(101) surface of α-cristobalite SiO2 with a single-silanol density of 4.9 nm⁻², O atom (in C3H9O3Si; bonded to C and Si; accepting an H bond from O; one of 3 alike) of the adsorbed product of the step O-H* + SiPh(OMe)3 → O-Si(OMe)3* + C6H6, coverage 0.61 per nm²
functional: r²SCAN on r²SCAN+rVV10 geometries
remark: the product may have lower forms
ground-state Bader charge of O: -1.38 e
final-state partial charge on O from Bader analysis, including the charge of the core hole: -0.78 e
Bader electrons gained by the adsorbate upon core-hole creation (overestimates the charge transfer): 0.10
highest minus lowest initial-state O 1s core-level shift (CLS) among like atoms: 0.41 eV